Calculated properties

When amorphous GeSbSe (atomic ratio Ge:Sb:Se = 27:34:39) is calculated with r2SCAN with HSE06's shift (remark: a learned potential made the glass), the refractive index at 1550 nm is 4.359.